formula	symmetry	functional	bulk modulus [GPa]
MgBaF2	R-3m, No. 166	DFT (PBEsol)	44